formula  symmetry  system  functional  specific surface energy [J/m^2]
TiTa2N3  I4/mmm  (001) surface, 6.5 Å film  DFT-PBEsol  1.41